a regular near-interface Si-O bond for (100)-oriented orthorhombic HfO₂ on amorphous SiO₂ (0.6 Å into the amorphous SiO2 from interface 1, total charge 0, reaction: Si-O + H2 → Si-H + H-O) was studied in RPBE (remark: one path at one site in one model; may include a change elsewhere in the stack; not checked against measurements), where its activation energy of the forward reaction equals 2.80 eV, its barrier height for the reverse reaction equals 0.59 eV and its energy of the final state relative to the initial state equals 2.21 eV.
Within r²SCAN on HSE06 geometries, a nearest-neighbor Ca(Al)–Si(Al) pair in α-Al₂O₃ (R-3c) (charge +2, spin 1, about C1 symmetry, nucleus: O with 3 Al at 1.86 to 1.93 Å and 1 Ca at 2.14 Å, 2.15 Å from the atom with the most spin) (remark: in a test radical the isotropic part was over 25% off the all-electron value) is found to have an isotropic ¹⁷O hyperfine constant A_iso of -38.2 MHz and a ¹⁷O anisotropic HFCC A_aniso (A∥ = A_iso + 2A_aniso) of -30.6 MHz.
Within r²SCAN+rVV10, a shorted capacitor of wurtzite Al0.67Sc0.33N (0001) between Mo(110) electrodes (8 cation planes thick, ordered alloy with zigzag chains of the rarer cation, bcc Mo strained to fit the film, abrupt single-domain model, with Nb in place of the metal of the electrode's first plane at its top interface, polarized toward the top interface) (remark: not checked against measurements) is found to have an out-of-plane electric field in the film (negative when opposite to the polarization) of 1.8 MV/cm.
Within r²SCAN with semicore states, a Zn atom (bonded to 4 O at 1.96 to 2.00 Å) (the higher in coupling of 2 such) in amorphous In-Ga-Zn-O (In:Ga:Zn = 1:4:1) (no defects, quench #3) (remark: such values missed their lab check; a learned potential made the glass) is found to have a ⁶⁷Zn quadrupole coupling constant (C_Q) of 20.2 MHz.